Relaxed structures from a DFT study of these cases:
- HfCl4 adsorbed on a full inhibitor layer of butanethiol (bound by BuSH + OH* → C4H9S* + H2O; 5.5 per nm²) on hydroxylated wurtzite ZnO(0001), with 5.6 bridging OH per nm²
- the reaction [C4H9S]* + HfCl4 → Cl* + [C4H9S]HfCl3* at a full inhibitor layer of butanethiol (bound by BuSH + OH* → C4H9S* + H2O; 5.5 per nm²) on hydroxylated wurtzite ZnO(0001), with 5.6 bridging OH per nm²
- the reaction HfCl4 → HfCl3* + Cl* at a full inhibitor layer of butanethiol (bound by BuSH + OH* → C4H9S* + H2O; 5.5 per nm²) on hydroxylated wurtzite ZnO(0001), with 5.6 bridging OH per nm²
- HfCl4 adsorbed on a full inhibitor layer of butanethiol (bound by BuSH + OH* → C4H9S* + H2O; 5.5 per nm²), less one molecule per cell, on hydroxylated wurtzite ZnO(0001), with 5.6 bridging OH per nm²
- the reaction O-H* + HfCl4 → O-HfCl3* + HCl at a full inhibitor layer of butanethiol (bound by BuSH + OH* → C4H9S* + H2O; 5.5 per nm²), less one molecule per cell, on hydroxylated wurtzite ZnO(0001), with 5.6 bridging OH per nm²
- the reaction HfCl4 → HfCl3* + Cl* at a full inhibitor layer of butanethiol (bound by BuSH + OH* → C4H9S* + H2O; 5.5 per nm²), less one molecule per cell, on hydroxylated wurtzite ZnO(0001), with 5.6 bridging OH per nm²
- the reaction [C4H9S]* + HfCl4 → Cl* + [C4H9S]HfCl3 at a full inhibitor layer of butanethiol (bound by BuSH + OH* → C4H9S* + H2O; 5.5 per nm²), less one molecule per cell, on hydroxylated wurtzite ZnO(0001), with 5.6 bridging OH per nm²

They can include metastable forms and reference structures, such as a clean host or a free molecule. Learned potentials proposed many of the starting structures, and made any amorphous part.

A slab (C32Cl4H80HfO64S8Zn64), relaxed in r2SCAN+rVV10 with the first 72 atoms held:
253
Lattice="12.9027 0 0 -6.4513 11.174 0 0 0 35" pbc="T T F"
H -0.041 1.796 6
H 6.411 1.796 6
H -1.653 4.59 6
H 4.798 4.59 6
H -3.266 7.383 6
H 3.185 7.383 6
H -4.879 10.177 6
H 1.572 10.177 6
O -0.044 1.796 6.964
O 3.194 1.811 6.997
O 6.407 1.796 6.964
O 9.645 1.811 6.997
O -1.657 4.589 6.964
O 1.581 4.605 6.997
O 4.794 4.589 6.964
O 8.033 4.605 6.997
O -3.27 7.383 6.964
O -0.032 7.398 6.997
O 3.182 7.383 6.964
O 6.42 7.398 6.997
O -4.883 10.176 6.964
O -1.644 10.192 6.997
O 1.569 10.176 6.964
O 4.807 10.192 6.997
Zn 4.696 0.817 7.592
Zn 11.148 0.817 7.592
Zn 1.662 0.919 7.625
Zn 8.113 0.919 7.625
Zn 3.084 3.61 7.592
Zn 9.535 3.61 7.592
Zn 0.049 3.712 7.625
Zn 6.5 3.712 7.625
Zn 1.471 6.404 7.592
Zn 7.922 6.404 7.592
Zn -1.564 6.506 7.625
Zn 4.887 6.506 7.625
Zn -0.142 9.197 7.592
Zn 6.309 9.197 7.592
Zn -3.177 9.299 7.625
Zn 3.275 9.299 7.625
O 1.54 0.836 9.559
O 7.991 0.836 9.559
O 4.808 0.884 9.586
O 11.26 0.884 9.586
O -0.073 3.629 9.559
O 6.379 3.629 9.559
O 3.196 3.677 9.586
O 9.647 3.677 9.586
O -1.686 6.423 9.559
O 4.766 6.423 9.559
O 1.583 6.471 9.586
O 8.034 6.471 9.586
O -3.298 9.216 9.559
O 3.153 9.216 9.559
O -0.03 9.264 9.586
O 6.421 9.264 9.586
Zn 3.163 1.796 10.166
Zn 9.615 1.796 10.166
Zn 1.551 4.59 10.166
Zn 8.002 4.59 10.166
Zn -0.062 7.383 10.166
Zn 6.389 7.383 10.166
Zn -1.675 10.177 10.166
Zn 4.776 10.177 10.166
Zn -0.034 1.787 10.272
Zn 6.417 1.787 10.272
Zn -1.647 4.58 10.272
Zn 4.804 4.58 10.272
Zn -3.26 7.374 10.272
Zn 3.191 7.374 10.272
Zn -4.873 10.168 10.272
Zn 1.578 10.168 10.272
O 9.679 1.827 12.12
O 6.382 7.345 12.148
O 4.769 10.111 12.137
O -0.057 1.82 12.217
O 3.173 1.809 12.168
O 6.397 1.782 12.192
O -1.649 4.595 12.221
O 1.515 4.569 12.154
O 4.794 4.615 12.223
O 8 4.585 12.151
O -3.268 7.387 12.219
O -0.003 7.414 12.155
O 3.163 7.375 12.208
O -1.698 10.124 12.151
O -4.868 10.176 12.247
O 1.543 10.168 12.202
Zn 8.07 0.882 12.714
Zn 4.785 0.809 12.751
Zn 11.235 0.803 12.754
Zn 1.551 0.892 12.808
Zn 6.408 3.647 12.815
Zn 3.149 3.699 12.777
Zn 9.613 3.672 12.812
Zn 8.001 6.447 12.816
Zn -1.607 6.48 12.782
Zn 6.385 9.198 12.796
Zn -0.057 3.67 12.925
Zn 1.565 6.421 12.861
Zn 4.768 6.49 12.895
Zn -3.259 9.221 12.927
Zn 3.149 9.23 12.861
Zn -0.077 9.257 12.876
O 8.165 0.955 14.617
O 11.286 0.658 14.684
O 4.784 0.774 14.711
O -1.521 6.528 14.715
O 1.538 0.96 14.798
O 6.369 3.551 14.765
O 3.177 3.721 14.768
O 9.6 3.708 14.785
O 1.614 6.316 14.808
O 8.055 6.462 14.778
O 6.464 9.136 14.757
O 3.05 9.255 14.805
O -0.113 3.651 14.921
O 4.685 6.51 14.853
O -3.299 9.187 14.946
O -0.107 9.347 14.86
Zn 3.232 1.828 15.167
Zn -4.929 10.213 15.281
Zn 6.466 1.686 15.375
Zn 9.706 1.812 15.38
Zn 4.808 4.622 15.373
Zn 0.036 7.445 15.43
Zn -0.193 1.76 15.522
Zn 7.99 4.57 15.459
Zn -1.689 4.669 15.507
Zn -3.19 7.265 15.465
Zn 4.785 10.037 15.455
Zn 1.57 10.309 15.451
Zn 1.554 4.515 15.597
Zn 6.395 7.264 15.554
Zn 3.079 7.466 15.706
Zn -1.719 10.201 15.652
S 6.461 5.125 17.132
S 6.948 0.288 17.199
S 4.863 8.532 17.247
S 10.997 1.592 17.255
Cl 4.361 2.347 17.258
S -2.816 5.647 17.314
S 1.221 7.337 17.374
Cl -5.518 11.148 17.494
H -4.318 8.827 17.682
S 1.46 3.542 17.928
S -2.442 10.335 18.024
H 8.495 1.741 18.359
H -2.896 8.056 18.374
C -3.541 8.927 18.446
C 7.504 1.35 18.589
H 6.795 2.182 18.597
H 1.463 9.387 18.606
Hf 2.685 1.296 18.731
H 10.043 3.216 18.75
H -0.9 5.244 18.711
H 2.389 5.605 18.683
H 7.685 6.431 18.684
H -1.287 6.949 18.679
H -0.158 8.762 18.735
C 10.924 2.574 18.794
H -1.091 3.207 18.799
C 6.752 5.869 18.767
C -1.725 5.955 18.77
C 0.897 8.474 18.772
C 4.544 9.403 18.833
H 3.48 9.648 18.844
H 5.096 10.34 18.78
H 3.571 4.304 18.858
H 5.938 6.578 18.908
C 2.528 4.581 19.032
H 7.698 4.23 19.784
C -4.18 9.002 19.824
H -4.967 9.758 19.83
C 7.465 0.611 19.913
H 11.752 0.966 19.919
H 5.947 4.201 19.859
C 6.816 4.867 19.904
H 1.831 11.058 19.947
H 6.531 0.044 19.975
C 10.929 1.671 20.015
H 8.208 8.048 19.987
H 6.008 8.403 20.036
H 10.014 1.076 20.052
H 9.899 4.84 20.089
C -2.502 5.81 20.068
H -3.298 6.559 20.102
H 0.775 6.834 20.138
H 2.328 7.633 20.122
H 4.427 7.644 20.071
C 1.25 7.817 20.093
C 4.936 8.614 20.065
Cl 4.301 1.791 20.43
C 2.158 4.437 20.501
Cl 1.22 0.985 20.594
H 1.187 4.905 20.684
H 2.037 3.387 20.769
H -2.709 10.207 20.847
H 6.787 2.323 20.985
H -2.441 8.486 20.973
C -3.223 9.251 20.982
C 7.554 1.559 21.103
H 8.511 2.086 21.093
H 4.194 4.638 21.118
H -0.857 3.034 21.225
H -1.104 6.924 21.248
H -0.229 8.879 21.243
C 11.108 2.472 21.298
H -0.824 5.2 21.259
C 6.852 5.586 21.252
C -1.611 5.959 21.295
H 3.267 6.117 21.287
H 5.969 6.227 21.33
H 7.716 6.261 21.276
C 0.838 8.639 21.309
C 4.617 9.385 21.341
H 1.35 9.599 21.288
H 5.141 10.342 21.309
H 10.308 3.216 21.373
C 3.219 5.032 21.419
H 3.547 9.624 21.366
C -3.942 9.251 22.324
C 7.354 0.868 22.445
H 7.806 4.036 22.435
H -4.668 10.065 22.37
H 6.385 0.364 22.477
H 6.046 3.986 22.479
C 6.908 4.657 22.455
H -4.484 8.315 22.483
H 8.126 0.118 22.638
H 10.227 1.01 22.641
H 11.992 0.964 22.582
C 11.125 1.627 22.564
C -2.365 5.852 22.612
C 1.14 7.943 22.628
H 6.084 8.441 22.626
C 5.01 8.634 22.606
H 10.048 4.882 22.715
H -3.137 6.62 22.686
H 0.639 6.974 22.693
H 4.501 7.669 22.674
H 2.212 7.763 22.74
C 2.969 4.687 22.88
H 3.012 3.605 23.026
H 1.984 5.029 23.206
H -3.242 9.376 23.152
H 7.385 1.588 23.265
H 6.917 5.226 23.387
H 11.174 2.258 23.455
H 3.714 5.146 23.533
H -1.692 5.977 23.462
H 0.814 8.547 23.477
H 4.757 9.208 23.501

A slab (C28Cl4H72HfO65S7Zn64), relaxed in r2SCAN+rVV10 with the first 72 atoms held:
241
Lattice="12.9027 0 0 -6.4513 11.174 0 0 0 35" pbc="T T F"
H -0.041 1.796 6
H 6.411 1.796 6
H -1.653 4.59 6
H 4.798 4.59 6
H -3.266 7.383 6
H 3.185 7.383 6
H -4.879 10.177 6
H 1.572 10.177 6
O -0.044 1.796 6.964
O 3.194 1.811 6.997
O 6.407 1.796 6.964
O 9.645 1.811 6.997
O -1.657 4.589 6.964
O 1.581 4.605 6.997
O 4.794 4.589 6.964
O 8.033 4.605 6.997
O -3.27 7.383 6.964
O -0.032 7.398 6.997
O 3.182 7.383 6.964
O 6.42 7.398 6.997
O -4.883 10.176 6.964
O -1.644 10.192 6.997
O 1.569 10.176 6.964
O 4.807 10.192 6.997
Zn 4.696 0.817 7.592
Zn 11.148 0.817 7.592
Zn 1.662 0.919 7.625
Zn 8.113 0.919 7.625
Zn 3.084 3.61 7.592
Zn 9.535 3.61 7.592
Zn 0.049 3.712 7.625
Zn 6.5 3.712 7.625
Zn 1.471 6.404 7.592
Zn 7.922 6.404 7.592
Zn -1.564 6.506 7.625
Zn 4.887 6.506 7.625
Zn -0.142 9.197 7.592
Zn 6.309 9.197 7.592
Zn -3.177 9.299 7.625
Zn 3.275 9.299 7.625
O 1.54 0.836 9.559
O 7.991 0.836 9.559
O 4.808 0.884 9.586
O 11.26 0.884 9.586
O -0.073 3.629 9.559
O 6.379 3.629 9.559
O 3.196 3.677 9.586
O 9.647 3.677 9.586
O -1.686 6.423 9.559
O 4.766 6.423 9.559
O 1.583 6.471 9.586
O 8.034 6.471 9.586
O -3.298 9.216 9.559
O 3.153 9.216 9.559
O -0.03 9.264 9.586
O 6.421 9.264 9.586
Zn 3.163 1.796 10.166
Zn 9.615 1.796 10.166
Zn 1.551 4.59 10.166
Zn 8.002 4.59 10.166
Zn -0.062 7.383 10.166
Zn 6.389 7.383 10.166
Zn -1.675 10.177 10.166
Zn 4.776 10.177 10.166
Zn -0.034 1.787 10.272
Zn 6.417 1.787 10.272
Zn -1.647 4.58 10.272
Zn 4.804 4.58 10.272
Zn -3.26 7.374 10.272
Zn 3.191 7.374 10.272
Zn -4.873 10.168 10.272
Zn 1.578 10.168 10.272
O 1.545 4.573 12.15
O 8.035 4.615 12.126
O -1.667 10.173 12.143
O 4.785 10.16 12.14
O -0.065 1.792 12.225
O 3.147 1.793 12.16
O 6.359 1.753 12.233
O 9.637 1.817 12.159
O -1.667 4.576 12.215
O 4.788 4.642 12.186
O -3.255 7.322 12.211
O -0.031 7.379 12.173
O 3.166 7.364 12.221
O 6.402 7.381 12.153
O -4.834 10.198 12.204
O 1.554 10.185 12.217
Zn 6.422 3.694 12.678
Zn 4.694 0.816 12.841
Zn 11.221 0.835 12.828
Zn 8.053 0.885 12.785
Zn 3.18 3.667 12.77
Zn -3.242 9.194 12.807
Zn -0.084 9.237 12.83
Zn 3.184 9.24 12.795
Zn 6.429 9.253 12.761
Zn 1.55 0.877 12.874
Zn -0.056 3.668 12.875
Zn 9.603 3.68 12.871
Zn -1.622 6.429 12.882
Zn 1.553 6.408 12.853
Zn 7.998 6.45 12.867
Zn 4.809 6.486 12.875
O 6.409 3.644 14.591
O 3.31 3.706 14.709
O -3.177 9.093 14.721
O 3.118 9.248 14.746
O 6.531 9.317 14.698
O 11.195 0.737 14.798
O 1.509 0.895 14.845
O 8.014 0.946 14.777
O -0.052 3.681 14.82
O 9.509 3.694 14.829
O -1.52 6.411 14.83
O 4.776 6.517 14.843
O 7.95 6.468 14.84
O -0.076 9.304 14.803
O 4.669 0.85 14.891
O 1.617 6.341 14.86
Zn 6.32 1.806 14.996
Zn 1.538 10.242 15.342
Zn 4.873 4.634 15.427
Zn 0.012 7.42 15.425
Zn 3.137 7.431 15.428
Zn 4.822 10.042 15.439
Zn -4.775 10.171 15.417
Zn -0.118 1.791 15.47
Zn 9.647 1.819 15.486
Zn 3.113 1.878 15.535
Zn 1.633 4.452 15.451
Zn -3.219 7.313 15.514
Zn 6.433 7.481 15.509
Zn 7.9 4.605 15.576
Zn -1.757 4.568 15.682
Zn -1.714 10.136 15.683
S 11.274 2.555 17.128
S 5.057 8.39 17.196
S 2.004 2.862 17.348
S 6.241 4.221 17.265
S -3.227 5.856 17.317
S -3.549 9.78 17.32
O -0.42 10.717 17.277
Cl 2.625 10.977 17.389
H 5.738 0.448 17.46
S 1.046 7.929 17.503
H 0.244 5.695 17.81
H 2.003 5.78 17.927
C 1.072 6.245 18.265
H 6.555 9.823 18.413
H 7.054 6.005 18.629
H 1.971 0.306 18.731
H 3.967 2.512 18.711
C 6.223 5.304 18.746
H 5.295 5.879 18.722
C 5.58 9.392 18.655
H 4.845 10.194 18.713
C 3.097 3.162 18.806
H 3.46 4.191 18.761
H -2.047 7.366 18.774
C -3.665 10.764 18.85
C -1.517 2.917 18.913
H -1.486 5.699 18.945
C -2.37 6.328 18.87
Hf 0.733 10.209 18.944
H 3.718 0.156 18.954
H -0.655 3.578 19.03
H 10.479 3.477 19.153
H -0.431 1.176 19.504
H 10.719 0.995 19.603
Cl 6.597 1.227 19.673
C 11.545 1.688 19.787
C 0.986 6.223 19.776
H 5.572 3.72 20.031
H 7.295 3.937 20.003
C 6.348 4.487 20.018
H 9.121 5.172 20.01
H 6.424 7.893 19.954
H 4.678 8.04 20.045
C 5.603 8.617 19.958
H -3.114 9.066 20.014
H -4.828 9.363 19.984
H 1.952 1.871 20.082
C 2.345 2.889 20.1
H 0.635 5.23 20.08
C -3.242 6.122 20.1
H 0.222 6.921 20.114
H 8.897 6.907 20.14
H 2.692 7.475 20.078
C -3.859 9.858 20.051
H 1.471 3.543 20.159
H 3.041 5.762 20.181
C 2.308 6.527 20.459
Cl -0.721 9.168 20.471
Cl 2.516 10.022 20.53
H 4.963 10.327 21.077
C 5.717 9.545 21.167
H 6.682 10.054 21.163
H 3.656 0.023 21.343
C 11.57 2.068 21.27
H 4.061 2.392 21.297
C 3.209 3.079 21.342
H 9.715 3.21 21.266
H 3.631 4.088 21.339
H -1.695 5.29 21.334
C 6.257 5.316 21.293
H 5.313 5.874 21.305
H 7.051 6.069 21.299
H -0.657 2.921 21.414
C -2.418 6.114 21.386
H -1.826 7.031 21.445
C -3.722 10.613 21.367
H 1.91 0.162 21.456
H 9.527 1.524 21.738
H 12.002 1.243 21.844
C 10.185 2.393 21.819
C 2.161 6.602 21.97
H 1.554 7.466 22.252
H 1.674 5.706 22.36
H 7.259 3.824 22.508
C 6.363 4.449 22.541
H 3.128 6.694 22.468
H 4.502 8.419 22.55
C 5.516 8.816 22.487
H -2.859 9.017 22.539
C 2.434 2.864 22.636
H 5.509 3.775 22.628
H 9.079 5.036 22.637
C -3.265 5.971 22.642
H 6.21 7.979 22.599
H -4.621 9.092 22.624
C -3.713 9.696 22.58
H 2.077 1.837 22.723
H 1.561 3.519 22.685
H 8.918 6.788 22.726
H 10.231 2.693 22.868
H 5.663 9.487 23.336
H 6.408 5.055 23.448
H 3.057 3.076 23.508
H -2.645 5.984 23.54
H -3.644 10.263 23.51

A slab (C28H72O65S7Zn64), relaxed in r2SCAN+rVV10 with the first 72 atoms held:
236
Lattice="12.9027 0 0 -6.4513 11.174 0 0 0 30" pbc="T T F"
H -0.041 1.796 6
H 6.411 1.796 6
H -1.653 4.59 6
H 4.798 4.59 6
H -3.266 7.383 6
H 3.185 7.383 6
H -4.879 10.177 6
H 1.572 10.177 6
O -0.044 1.796 6.964
O 3.194 1.811 6.997
O 6.407 1.796 6.964
O 9.645 1.811 6.997
O -1.657 4.589 6.964
O 1.581 4.605 6.997
O 4.794 4.589 6.964
O 8.033 4.605 6.997
O -3.27 7.383 6.964
O -0.032 7.398 6.997
O 3.182 7.383 6.964
O 6.42 7.398 6.997
O -4.883 10.176 6.964
O -1.644 10.192 6.997
O 1.569 10.176 6.964
O 4.807 10.192 6.997
Zn 4.696 0.817 7.592
Zn 11.148 0.817 7.592
Zn 1.662 0.919 7.625
Zn 8.113 0.919 7.625
Zn 3.084 3.61 7.592
Zn 9.535 3.61 7.592
Zn 0.049 3.712 7.625
Zn 6.5 3.712 7.625
Zn 1.471 6.404 7.592
Zn 7.922 6.404 7.592
Zn -1.564 6.506 7.625
Zn 4.887 6.506 7.625
Zn -0.142 9.197 7.592
Zn 6.309 9.197 7.592
Zn -3.177 9.299 7.625
Zn 3.275 9.299 7.625
O 1.54 0.836 9.559
O 7.991 0.836 9.559
O 4.808 0.884 9.586
O 11.26 0.884 9.586
O -0.073 3.629 9.559
O 6.379 3.629 9.559
O 3.196 3.677 9.586
O 9.647 3.677 9.586
O -1.686 6.423 9.559
O 4.766 6.423 9.559
O 1.583 6.471 9.586
O 8.034 6.471 9.586
O -3.298 9.216 9.559
O 3.153 9.216 9.559
O -0.03 9.264 9.586
O 6.421 9.264 9.586
Zn 3.163 1.796 10.166
Zn 9.615 1.796 10.166
Zn 1.551 4.59 10.166
Zn 8.002 4.59 10.166
Zn -0.062 7.383 10.166
Zn 6.389 7.383 10.166
Zn -1.675 10.177 10.166
Zn 4.776 10.177 10.166
Zn -0.034 1.787 10.272
Zn 6.417 1.787 10.272
Zn -1.647 4.58 10.272
Zn 4.804 4.58 10.272
Zn -3.26 7.374 10.272
Zn 3.191 7.374 10.272
Zn -4.873 10.168 10.272
Zn 1.578 10.168 10.272
O 9.652 1.832 12.139
O 1.524 4.523 12.139
O -0.031 7.404 12.132
O 4.771 10.113 12.142
O -1.675 10.177 12.148
O 6.383 1.734 12.207
O -0.051 1.796 12.223
O 3.148 1.797 12.157
O -1.668 4.587 12.223
O 4.816 4.63 12.203
O 8.005 4.595 12.158
O -3.291 7.336 12.211
O 3.177 7.386 12.223
O 6.389 7.384 12.166
O -4.842 10.213 12.211
O 1.568 10.177 12.225
Zn 11.227 0.81 12.747
Zn 1.549 6.395 12.735
Zn 4.724 0.845 12.848
Zn 8.065 0.89 12.786
Zn 6.412 3.622 12.761
Zn 3.187 3.669 12.765
Zn -1.622 6.47 12.8
Zn -3.249 9.212 12.821
Zn -0.083 9.251 12.821
Zn 6.433 9.258 12.784
Zn 1.559 0.889 12.897
Zn -0.076 3.65 12.9
Zn 9.601 3.674 12.852
Zn 7.972 6.443 12.866
Zn 4.794 6.481 12.887
Zn 3.17 9.243 12.894
O 11.238 0.67 14.68
O 8.181 0.959 14.728
O 6.41 3.478 14.682
O 3.312 3.744 14.707
O 1.573 6.251 14.668
O -1.507 6.52 14.732
O -3.21 9.091 14.745
O 6.585 9.329 14.729
O 4.644 0.885 14.831
O 9.57 3.717 14.848
O -0.092 9.27 14.799
O 1.503 0.937 14.889
O -0.174 3.643 14.888
O 7.916 6.45 14.866
O 4.745 6.513 14.875
O 3.087 9.252 14.883
Zn 6.414 1.652 15.348
Zn 9.771 1.831 15.429
Zn 1.581 4.463 15.424
Zn 4.918 4.608 15.406
Zn -3.23 7.283 15.439
Zn 0.096 7.397 15.399
Zn 4.849 10.049 15.448
Zn -4.7 10.216 15.42
Zn 1.481 10.297 15.382
Zn -0.191 1.747 15.51
Zn 3.121 1.933 15.497
Zn 7.9 4.556 15.499
Zn -1.725 4.706 15.5
Zn 3.054 7.346 15.473
Zn 6.371 7.502 15.506
Zn -1.65 10.21 15.617
O 6.595 0.116 16.683
S 11.163 1.543 17.331
S 1.919 3.061 17.315
S 6.372 4.308 17.297
S -2.923 5.822 17.305
S 1.536 7.294 17.303
S 5.203 8.594 17.322
S -3.216 10.039 17.357
H 6.783 0.309 17.607
H 2.267 9.546 17.794
H 3.46 4.808 17.994
H 3.991 1.04 18.08
H -1.366 7.504 18.092
H 6.622 10.393 18.108
H -0.955 3.616 18.261
C 1.593 8.835 18.286
H 0.585 9.257 18.281
H 7.167 6.309 18.363
H 7.35 8.813 18.4
C 3.008 3.951 18.498
C -1.775 6.586 18.52
C 6.418 9.378 18.46
C 3.51 0.196 18.58
C -1.628 2.834 18.622
H 10.281 3.271 18.74
C 6.483 5.513 18.668
H -0.944 5.893 18.674
H 3.816 3.271 18.779
H 5.493 5.955 18.802
H 2.531 0.533 18.927
H -1.152 10.452 19.296
H 1.452 5.108 19.413
H -3.268 7.625 19.65
C 2.238 4.409 19.722
H 3.091 8.19 19.669
C 2.071 8.586 19.703
C -2.07 10.871 19.722
H -0.092 1.884 19.769
H 7.982 4.456 19.776
C -2.479 6.884 19.83
C -1.107 2.266 19.929
C 6.974 4.855 19.945
C 5.91 9.41 19.888
H 5.007 10.029 19.943
H 2.672 10.617 20.075
H 11.182 1.409 20.233
H 5.217 1.62 20.219
H 1.737 3.55 20.183
H 6.335 3.997 20.183
H -2.973 5.977 20.197
H 1.443 7.816 20.166
H 5.62 8.399 20.196
H -2.58 10.043 20.226
H 3.596 5.973 20.282
H -0.983 8.28 20.501
C 2.037 9.856 20.545
H 1.018 10.265 20.544
H -5.663 10.97 20.544
C 4.731 0.784 20.738
H -0.517 4.181 20.71
C 3.154 5.08 20.739
H -5.014 9.353 20.724
C 6.974 9.949 20.839
H 2.777 1.733 20.86
H 7.604 6.696 20.869
C -1.51 7.4 20.889
C -1.097 3.312 21.039
H 3.99 4.408 20.971
C 6.989 5.824 21.123
H -0.741 6.64 21.071
H -2.12 3.672 21.204
H 5.974 6.202 21.29
H 5.474 0.385 21.437
C 3.524 1.287 21.52
H 1.593 6.128 21.82
C 2.432 5.458 22.024
H -2.974 8.514 22.041
H 3.496 9.184 21.998
C 2.488 9.606 21.977
H 3.04 0.466 22.055
H 0.498 2.403 22.194
C -2.209 7.748 22.197
H 3.808 2.045 22.254
C -0.523 2.771 22.341
H 8.531 4.805 22.257
C 6.526 9.931 22.293
C 7.512 5.175 22.397
H 5.63 10.541 22.433
H 2.032 4.571 22.522
H 1.824 8.895 22.475
H -2.707 6.871 22.617
H 6.286 8.914 22.614
H 2.497 10.525 22.567
H 11.783 1.934 22.713
H 6.89 4.323 22.684
H 3.098 5.967 22.724
H -1.507 8.126 22.942
H -5.603 10.32 22.959
H -0.494 3.534 23.12
H 7.524 5.877 23.233
